{"formula": "corundum (aluminium oxide)", "case": "pair made of a zinc-for-aluminum substitution and a silicon-for-aluminum substitution (Zn_{Al}–Si_{Al}), charge -1, spin 1/2, about C1 symmetry, nucleus: O with 3 Al at 1.80 to 1.92 Å, 2.32 Å from the atom with the most spin", "xc": "HSE06 hybrid DFT", "remark": "this charge is never the stable one", "principal component of A(¹⁷O) with the smallest absolute value [MHz]": -83.8, "¹⁷O A-tensor eigenvalue of intermediate magnitude [MHz]": -84.0, "principal component of A(¹⁷O) with the largest absolute value [MHz]": -117, "core contribution to the ¹⁷O Fermi contact term [MHz]": 7.57}